formula & symmetry & theory & result \\
\hline
triclinic C20H20F6O4PS12 & P-1 & r²SCAN+rVV10 & P-site V_zz -0.49 ×10²¹ V/m²; P quadrupolar asymmetry parameter η_Q 0.39 \\
hexagonal C1 Cr1 Ga1 Ti1 & P-6m2 & DFT (r2SCAN) & Cr–C nearest-neighbor distance 2.00 Å; Ti–C nearest-neighbor distance 2.11 Å; Cr–Ga nearest-neighbor distance 2.72 Å; Ti–Ga nearest-neighbor distance 2.80 Å \\
tetragonal Mo1 Pd12 Sn3 & P4/mmm & DFT (r2SCAN) & C11 248 GPa; C12 143 GPa; C13 140 GPa; C33 243 GPa; C44 78.3 GPa; C66 82.9 GPa \\
rhombohedral BS (boron monosulfide) & R3m & r²SCAN+rVV10 & average Bader volume of B 5.2 Å³; average Bader volume of S 22.3 Å³ \\
rhombohedral Br6 In2 Li1 Pu1 & R-3 & r²SCAN+rVV10 shifted to the HSE06 gap & direct absorption edge (α = 1 μm⁻¹) 3.19 eV; theoretical optical absorption onset relative to E_g 0.29 eV; direct absorption edge (α = 10 μm⁻¹) 5.17 eV; 589 nm absorption coefficient due to k-conserving transitions 0.00 per μm; η_max of an ideal 0.5 μm thick solar cell (direct transitions only) 1.3 % \\
tetragonal Au1 Ca5 In4 & P4/mmm & DFT (r2SCAN) & plasma energy ħω_p 5.46 eV; Fermi-surface rms average of v_F 8.11 ×10⁵ m/s; product of electrical resistivity ρ and carrier mean free path λ 14.3 ×10⁻¹⁶ Ω m²; lowest plasma frequency ω_p 4.85 eV; highest plasma frequency ω_p in any direction 5.75 eV; ρ × λ (best axis) 12.9 ×10⁻¹⁶ Ω m² \\
cubic H8 Li6 Ni1 & Fm-3m & hybrid DFT (HSE06) & theoretical bandgap energy 1.71 eV \\
SrPt & Pnma & DFT (r2SCAN) & resistivity–mean free path product along the worst axis 305 ×10⁻¹⁶ Ω m² \\